DFT (r2SCAN) run on hexagonal MnNiGe (#194), ↑↓↑↓ spin order finished: magnetic moment = 0.00 μB per atom